Simulation summary

Au3NbSe3Te (R3m) by WC -> directionally averaged hole effective mass (harmonic mean) 0.434 m_e